At the DFT-PBE level, tetragonal Ca₂OS in P4/mmm (remark: doubtful: it includes the strain energy of another functional's geometry) shows an energy of mixing from CaO and CaS in the Fm-3m structure of 264.4 meV/atom.